Calculated properties

SrCuZn11 [C2/m]
functional: DFT-r2SCAN
ρλ product along the least favorable axis: 14.2 ×10⁻¹⁶ Ω m²

Ni2GaSe3 [Cc]
functional: DFT-r2SCAN
EFG V_zz (Ga): -2.70 ×10²¹ V/m²
EFG asymmetry parameter η at the Ga site: 0.51
modulus of the gallium nuclear quadrupole coupling e²Qq/h: 11.1 MHz
Ga NQR frequency ν_NQR (highest line): 5.81 MHz

Y-Mg-Rh compound YMgRh2 [P4/mmm, tetragonal]
functional: DFT-r2SCAN
C_abs/V of a small sphere in water (400–700 nm): 20 μm²/μm³
C_abs/V of a small sphere in water (700–1350 nm): 5.7 μm²/μm³

Pd-Pt-Cu compound PdPt2Cu2 [Cmmm, orthorhombic]
functional: DFT-r2SCAN
average QTAIM charge of Pd: -0.25 e
average QTAIM charge of Pt: -0.20 e
average QTAIM charge of Cu: 0.33 e